Computed values

- gas-phase reaction Rh(MeCp)(chd) → Rh(cyclo[CH2CHCHCHCHCH]) + MeCpH, MeCpH: 1-methylcyclopentadiene, chd: 1,3-cyclohexadiene: optB88-vdW//PBE0-D3(BJ) (remark: the same calculation in ωB97M-V missed its lab check on main-group barriers; the saddle lies below the separated products) enthalpy barrier at 298 K for one step 239.1 kJ mol⁻¹
- C_i near the SiO2/4H-SiC interface on the polar c-plane faces, 4H-SiC(000-1)/a-SiO2, C face, interface 2, 0.9 Å into a-SiO2, with 2 O + 1 Si nearest neighbours in charge state +1 and 2 O + 2 Si in charge state -2: DFT-r2SCAN (remark: one site in one model; one charge is only metastable; includes a wider rearrangement of the stack; the defect moves or rebonds away from this site; the same calculation in HSE06 missed its lab check) +1/0 trap level above the valence band edge of 4H-SiC -0.59 eV
- Si(100)-(2×1), with one H on each dimer atom, tricarbonyl(1,3-cyclohexadiene)ruthenium adsorbed, 1.18 nm² cell: transition-state theory on ωB97M-V//r2SCAN+rVV10 (remark: not checked against measurements) log10 of the first-order rate constant for molecular desorption in s⁻¹ at 150 °C 12.0
- gaseous TiF3(OH)⁺, doublet, cation of: trifluoro(hydroxo)titanium: ωB97X-D3(BJ) titanium–fluorine distance (centre to ligand) 1.704 Å, Ti–O interatomic distance 2.107 Å, angle subtended at Ti by two F atoms 114 degrees, smallest ∠(F–Ti–O) 102 degrees, widest F–Ti–O angle 108 degrees
- gas-phase dissociative electron attachment e⁻ + RuMeCl → RuMe⁻ + Cl: CCSD(T)//ωB97X-D3(BJ) (remark: not checked against measurements; a ground state's spin is unsure) minimum energy thermochemically required for the reaction at 0 K 2.91 eV
- gaseous Hf(OtBu)3, name: tris(tert-butoxo)hafnium: ωB97M-V without VV10//ωB97X-D3(BJ) (remark: not checked against measurements) static electronic polarizability (α_xx + α_yy + α_zz)/3 32.0 Å³
- Ru2Si (Pnma), r2SCAN structure, axes b < a < c: DFT-PBEsol a-axis ρ₀λ figure of merit in the constant-mean-free-path approximation 15.3 ×10⁻¹⁶ Ω m², ρλ along the b axis at constant λ 9.33 ×10⁻¹⁶ Ω m², c-axis ρ₀λ figure of merit in the constant-mean-free-path approximation 14.3 ×10⁻¹⁶ Ω m², ρλ product (constant mean free path, from the direction-averaged conductivity) 12.4 ×10⁻¹⁶ Ω m²
- pristine Cu2O(111), Cl atom (bonded to Cu of the surface) of the adsorbed product of the step HfCl4 → HfCl3* + Cl*, adsorbed at an areal density of 0.81/nm²: r2SCAN ΔSCF on r2SCAN+rVV10 geometries (remark: not checked against measurements; another termination may be more stable; the surface is metastable, as it has a lower form; the product may have lower forms) initial-state part of BE(Cl 2p3/2) − BE(2p3/2 of Hf-bonded Cl in HfCl4 gas) -1.70 eV
- Nb(CH3)3Cl2* + H* → Nb(CH3)2Cl2* + CH4* on Si-terminated NbSi2(10-12): harmonic transition-state theory on RPBE//rev-vdW-DF2 (remark: the surface itself rearranges) log10(k_rev/s⁻¹) at 300 °C, per site at unit coverages -10.0
- fcc Ir(111) junction with an C areal density of 6.9 × 10¹⁸ m⁻² between the two Ir leads, stack given from the bottom upwards, close-packed rows parallel, two leads in alignment: RPBE (remark: the same calculation in r2SCAN missed its lab check; an idealized interface) minimum work of separation 2.69 J/m2
- Ag (Fm-3m), atomic S_ads on the (111) face, fcc-site S* at the step with bonds to 2 Ag(edge) and 1 Ag(terrace), 1 S* per 8.6 Å of close-packed B step (triangular microfacet), unreconstructed vicinal (332), 13.2 Å terraces: DFT-PBEsol (remark: not checked against measurements) energy relative to the most stable terrace site -0.12 eV
- gas-phase ion-pair formation e⁻ + GeCl2(py) → GeCl(py)⁺ + Cl⁻ + e⁻, py: pyridine: ωB97M-V//ωB97X-D3(BJ) (remark: not checked against measurements) minimum energy thermochemically required for the reaction at 0 K 6.27 eV
- the reaction CH3CHCHC* → CH3CCHC* + H* on Si-terminated HfSi(210) (axes b < c < a): harmonic transition-state theory on rev-vdW-DF2 (remark: this method missed its lab check on barriers) log10 of the forward rate coefficient in s⁻¹ at 200 °C 3.2, log10 of the forward rate coefficient in s⁻¹ at 300 °C 4.9, log10 of the forward rate coefficient in s⁻¹ at 400 °C 6.1, log10(k_rev/s⁻¹) at 300 °C, per site at unit coverages 4.9
- Ge, H_i defect, total magnetic moment 0 μB for q = +1 and 1 μB for q = 0: HISS (remark: one charge is never the lowest (negative U); from an extrapolated curve; such barriers missed their lab check, and real ones can be far lower) classical thermal barrier for electron capture from the 1D configuration-coordinate model, starting charge state +1 0.09 eV
- alpha-quartz SiO2 (P3221), P_O defect, total magnetic moment 2 μB for q = +1 and 1 μB for q = 0: HISS (remark: the spin is unsure; such values missed their lab check) vertical PL energy, conduction band electron captured by the defect at q = +1 4.65 eV, Franck-Condon photoionization energy for electron release from charge 0 7.29 eV, vertical photoluminescence energy for hole capture at charge 0 1.68 eV, vertical excitation energy from the VBM to the defect level, initial charge state +1 4.32 eV
- amorphous Al2O3 with 7.2 OH groups/nm², B atom (in B2H6; bonded to 3 H, and to O of the surface) of reacted B2H6 (rearranged), adsorbed at an areal density of 0.90/nm²: r2SCAN on r2SCAN+rVV10 geometries (remark: one small patch, and a learned potential made the glass; the surface is metastable, as it has a lower form; other products may be lower) ground-state Bader charge of B 1.95 e, atoms-in-molecules (AIM) charge on B with the core vacancy present and its charge counted 0.52 e, ΔN_Bader of the adsorbate (core-hole state minus ground state, overestimates charge transfer) 0.38
- Gd-doped wurtzite GaN with Gd on 16.7% of cation sites, (0001) film, +2% epitaxial strain, one Ga40Gd8N48 SQS supercell, single-domain state: r2SCAN+rVV10 (remark: not checked against measurements) elastic tensor component C11 261 GPa, elastic tensor component C12 111 GPa, elastic tensor component C13 102 GPa, elastic tensor component C33 264 GPa, elastic tensor component C44 80 GPa
- decomposition of adsorbed SiI2 to adsorbed SiI and adsorbed I on silicon-terminated TiSi(210) (indexed with b < c < a): rev-vdW-DF2 (remark: this method missed its lab check; a bond is so stretched that an adsorbate may be little more than its pieces) reaction barrier measured from the adsorbed reactant 0.14 eV
- gas-phase dissociative ionization e⁻ + GaH2(NMe3) → GaH2⁺ + NMe3 + 2 e⁻: ωB97M-V//ωB97X-D3(BJ) (remark: not checked against measurements) minimum energy thermochemically required for the reaction at 0 K 7.85 eV
- Ru(0001) with 1 ML of H in fcc sites, C atom (in C2H3; bonded to 2 H and C, and to Ru of the surface) of reacted C2H2 (turned into C2H3 (with H from the slab, on Ru)), adsorbed at an areal density of 0.99/nm²: PBEsol ΔSCF on r2SCAN+rVV10 geometries (remark: not checked against measurements; other products may be lower) C 1s binding energy shift vs. C bound to H and C in gaseous C2H2, after adding the work function of the adsorbate-free surface -2.68 eV
- rutile TiO2 with 3 Ga for Ti and 1 interstitial Ga in 12 formula units, lowest arrangement found, stress-free, space group P1, the ideal rutile cell's axes a ≤ b: DFT-PBEsol (remark: the same calculation in PBEsol on the r2SCAN+rVV10 structure missed its lab check; the rutile cell can't hold a distortion that may lower it) electronic dielectric constant along a 5.89, ε_∞ along b 5.88, ε_∞ along c 6.91
- gas-phase BCl2(NH2) fragmenting into BCl(NH2) and atomic chlorine: ωB97M-V//ωB97X-D3(BJ) (remark: not checked against measurements) bond cleavage energy at 0 K 5.27 eV
- reaction ScH2(OH)(g) + e⁻ → ScH(OH)⁻(g) + H(g): B2GP-PLYP-D3(BJ)//ωB97X-D3(BJ) (remark: not checked against measurements) minimum energy thermochemically required for the reaction at 0 K 2.39 eV
- TiO2:Hf (rutile, 1 Hf_Ti in 16 f.u.), stress-free, space group Fmmm, the ideal rutile cell's axes a ≤ b: PBEsol on r2SCAN+rVV10 geometries (remark: this method missed its lab check) electronic dielectric constant along a 7.20, ε_∞ along b 7.20, ε_∞ along c 8.55
- gaseous AlH2(OH2)⁻, singlet, in loosely held pieces, anion of: aquadihydridoaluminium: ωB97X-D3(BJ) zero-point vibrational energy (ZPVE) 0.920 eV, lowest harmonic vibrational wavenumber 104 cm^-1, max. harmonic vib. freq. 3736 cm^-1
- gas-phase reaction ZrCl3(NH2) → ZrCl3 + NH2: ωB97M(2)//PBE0-D3(BJ) (remark: not checked against measurements) enthalpy of bond dissociation at 298 K 416.4 kJ mol⁻¹
- rutile TiO2 with 1 Al for Ti and 1 V for Ti in 8 formula units, lowest arrangement found, stress-free, space group P1: r2SCAN+rVV10 (remark: not checked against measurements) VBM O fraction 0.98, V contribution to the conduction band minimum 0.59, Ti contribution to the conduction band minimum 0.26, O contribution to the conduction band minimum 0.15
- aqueous [Zn(C2H5O7P2)(H2O)4]⁻ ion, octahedral, singlet, ligand bound by 2 phosphoryl O, protonated at alcohol O and phosphoryl O; ligand, in any protonation state: 1-hydroxyethane-1,1-diphosphonate: B3LYP-D4/C-PCM with no outer waters harmonic frequency of the highest-energy normal mode 3829 cm^-1
- K2SnBi (Pbcm), r²SCAN geometry, c < a < b setting: r2SCAN+SOC + Boltzmann transport with a constant mean free path (remark: not checked against measurements; without dispersion, so weakly bound layers or chains may lie too far apart) transverse orbital magnetoresistance Δρ/ρ at Bλ = 100 T nm (averaged over three axes) 5.4 %, transverse orbital magnetoresistance Δρ/ρ at Bλ = 1000 T nm (averaged over three axes) 100 %, longitudinal orbital magnetoresistance Δρ/ρ at Bℓ = 100 T nm, averaged over three axes 1.5 %, longitudinal orbital magnetoresistance Δρ/ρ at Bℓ = 1000 T nm, averaged over three axes 8.1 %
- reaction of SiH(CH3)3 with CH3OH to form SiH(CH3)2(OCH3) and CH4 in the gas phase: transition-state theory with Eckart tunneling on r2SCAN-D4//ωB97X-D3(BJ) (remark: the same calculation in ωB97M-V missed its lab check on rates) log10 k_HPL at 100 °C (k in cm³/molecule/s) -36.6, log10 k_HPL at 200 °C (k in cm³/molecule/s) -31.9, log10 k_HPL at 300 °C (k in cm³/molecule/s) -28.7, log10 k_HPL at 400 °C (k in cm³/molecule/s) -26.5
- amorphous HfO2 with 6.7 OH/nm², reaction Ru(tmm)(CO)3 → Ru(tmm)(CO)2* + CO (Ru(tmm)(CO)3 = tricarbonyl(trimethylenemethane)ruthenium) at a full inhibitor layer of ethanol (bound by EtOH + OH* → C2H5O* + H2O; 5.9 per nm²), 1.19 nm² supercell, gas pressure 10 Pa: transition-state theory on r2SCAN+rVV10 (remark: not checked against measurements; from a constrained structure, not a true saddle; one patch of a glass that a learned potential made; with estimated vibrations) log10 of the pre-exponential factor for the reaction from the adsorbed state in s⁻¹ at 250 °C 13.2
- gas-phase dissociative ionization e⁻ + V(O)Me2 → VMe2 + O⁺ + 2 e⁻: CCSD(T)//ωB97X-D3(BJ) (remark: not checked against measurements; some of this molecule's thresholds have a large triples correction) minimum energy thermochemically required for the reaction at 0 K 20.37 eV